crystal, symmetry, case, theory, remark, surface formation energy [J/m^2]
Sc5AuCu4(110) surface, P4/mmm, d_slab = 9.2 Å, PET-OMAD-S (machine-learned potential), -, 1.2
Sc2ZnAl(110) surface, P4/mmm, d_slab = 7.0 Å, PET-MAD-S 1.6 (machine-learned potential), -, 1.5
Gd2Ge2O7 (gadolinium pyrogermanate), C2/m, "(110) surface, d_slab = 11.1 Å", DFT-PBEsol, -, 0.9
Ca3SiO4Br2(010) surface, P-1, d_slab = 14.6 Å, DFT-r2SCAN, -, 0.5
Zn3Se2Te(10-10) surface, P6_3mc, d_slab = 7.1 Å, MACE-MPA-0 (machine-learned potential), -, 0.2
Pb7S5Se2(110) surface, P-1, d_slab = 8.2 Å, DFT-PBEsol, -, 0.4
Ti3MoCu2(110) surface, P4/mmm, d_slab = 6.7 Å, DFT-PBEsol, -, 2.2
Sc2GaAlN4, C2/m, "(010) surface, 7.7 Å film", MACE-MPA-0 (machine-learned potential), -, 2.1
CuInS2 (copper indium sulfide), Pnma, "(100) surface, d_slab = 12.8 Å", DFT-PBEsol, -, 0.4
Hf4NbC2N3(010) surface, Cm, d_slab = 9.0 Å, HSE12s, doubtful: it includes the strain energy of another functional's geometry, 1.7
WO2 (tungsten dioxide), Fm-3m, "(110) surface, d_slab = 3.5 Å", DFT-r2SCAN, -, 1.0
YCu4(001) surface, I4/mmm, d_slab = 6.7 Å, DFT-PBEsol, -, 1.3
V3W6Cr2(110) surface, C2/m, d_slab = 8.5 Å, r2SCAN+rVV10, doubtful: it includes the strain energy of another functional's geometry, 3.9
SrPtIn(001) surface, P2_13, d_slab = 10.5 Å, r2SCAN+SOC, doubtful: it includes the strain energy of another functional's geometry, 0.8
CaRuP, P4/nmm, "(101) surface, 10.4 Å film", DFT-r2SCAN, "doubtful: the cells may differ in a second way, such as a distortion that only some of them made, so their differences needn't come from the stated change", 1.1
PbTe3(100) surface, P4/nmm, d_slab = 8.9 Å, HSE12, doubtful: it includes the strain energy of another functional's geometry, 0.1
Hf2CuZn6, P-3m1, "(0001) surface, 11.1 Å film", BEEF-vdW, doubtful: it includes the strain energy of another functional's geometry, 1.1
ZnAlAsSe, R3m, "(11-20) surface, 8.0 Å film", MACE-MPA-0 (machine-learned potential), -, 0.5
FeGaAl(110) surface, I4mm, d_slab = 10.7 Å, DFT (LDA), doubtful: it includes the strain energy of another functional's geometry, 2.2
NaGaSi(11-20) surface, P6_3/mmc, d_slab = 6.1 Å, r2SCAN+D3(BJ), -, 1.1
K2IrO4(001) surface, C2/m, d_slab = 11.6 Å, DFT-HSE06, doubtful: it includes the strain energy of another functional's geometry, 0.4
WPt4(110) surface, I4/m, d_slab = 4.4 Å, DFT-HSE06, doubtful: it includes the strain energy of another functional's geometry, 2.4
Ti2Rh, I4/mmm, "(110) surface, 8.6 Å film", vdW-DF-cx, doubtful: it includes the strain energy of another functional's geometry, 2.6
TiPt7(100) surface, I4/mmm, d_slab = 7.8 Å, DFT (LDA), doubtful: it includes the strain energy of another functional's geometry, 2.7
Rh2ZnGe(110) surface, Fm-3m, d_slab = 10.6 Å, PET-MAD-S 1.6 (machine-learned potential), -, 1.4
In2Al2NP3, P3m1, "(11-20) surface, 9.6 Å film", DFT (LDA), doubtful: it includes the strain energy of another functional's geometry, 0.8
Fe2Co2Ni(100) surface, I4mm, d_slab = 7.4 Å, HSEsol, doubtful: it includes the strain energy of another functional's geometry, 2.5
Ti2PdN(11-20) surface, R-3m, d_slab = 7.3 Å, DFT-r2SCAN, -, 2.2
Sr3Au2Ga4(010) surface, C2/m, d_slab = 9.0 Å, HSEsol, doubtful: it includes the strain energy of another functional's geometry, 1.0
Pd2AsTe, P-6m2, "(11-20) surface, 6.0 Å film", DFT-r2SCAN, -, 0.6
Pd5Sn, R32, "(10-10) surface, 4.2 Å film", DFT-HSE06, doubtful: it includes the strain energy of another functional's geometry, 1.5
Zr2Zn2GaAl, P-6m2, "(11-20) surface, 8.5 Å film", DFT-HSE06, doubtful: it includes the strain energy of another functional's geometry, 1.7